cubic Ni$_7$Sn (Fm-3m), under 1.5 GPa
functional: PBEsol
calculated band gap: 0.00 eV